Calculated properties

With DFT-r2SCAN, we obtain for FeIr5 (space group Amm2) an enthalpy of formation of 0.0 eV atom⁻¹.